Na3In3Se4S2 (C2/m) by r2SCAN (remark: doubtful) -> harmonic mean of the directional hole effective masses 0.620 m_0
ScZr2Zn (I-4m2) by PET-OMAD-S (machine-learned potential) -> cell volume per atom 20 Å³/atom